Calculated properties

r2SCAN predicts that Lu2Si2O7 (space group C2/m) has a D_calc of 6.24 g/cm^3, a formation energy with respect to competing phases of -20 meV/atom and a cohesive energy (E_coh) of 6.93 eV/atom. Measurements on Lu2Si2O7 (C2/m) find a density of 6.23 g/cm³ (thortveitite type, monoclinic).
r²SCAN+rVV10 gives GeV2S7 (space group P1) a D_calc of 3.23 g/cm^3, a formation energy with respect to competing phases of 27 meV/atom and a cohesive energy (E_coh) of 4.28 eV/atom.
r2SCAN predicts that KBa5Hf4OsReO18 (space group P2/m) has a calculated electronic band gap of 0.00 eV.
r²SCAN+rVV10 predicts that Ba2Zn11Mn2As2Te6Se6 (space group P2221) has a formation energy of -0.82 eV/atom.
r2SCAN gives a (210)-oriented surface of CrTi2N4 (space group Fd-3m) a surface energy σ of 1.45 J/m^2.
r²SCAN+U+rVV10 gives AgVNO5 (space group Cmmm) a magnetic moment per atom of 0.00 μB per atom.
r2SCAN gives Y4B (space group P2/m) a formation energy of -0.15 eV/atom.
r2SCAN gives AuGaZrO4 (space group P-1) a mean atomic volume of 12.7 Å³/atom.
QSGW predicts that LaPtSb (space group F-43m) has a calculated electronic band gap of 0.69 eV.
r2SCAN gives LiMgGaAlPbBi (space group P-1) a magnetic moment per atom of 0.00 μB per atom.
r²SCAN+rVV10 predicts that a (01-15)-oriented surface of Cu2CrV3S8 (space group R-3m) has a surface energy σ of 0.92 J/m^2.
r2SCAN gives PtAu2MoO6 (space group C2) a calculated E_g (direct) of 0.79 eV.
r2SCAN gives In3Ti2S8 (space group Imm2) a mean atomic volume of 22.2 Å³/atom.
r²SCAN+U predicts that Cu3HgMnSbO6 (space group P1) has a calculated E_g (direct) of 0.52 eV.
r²SCAN+rVV10 gives MnSi2Bi (space group C2/m) a D_calc of 7.63 g/cm^3, a formation energy with respect to competing phases of 69 meV/atom, a cohesive energy (E_coh) of 4.05 eV/atom and a density of states at the Fermi energy of 0.24 per eV per atom.
r²SCAN+rVV10 predicts that BiTeS4 (space group P1) has a mean atomic volume of 28.6 Å³/atom.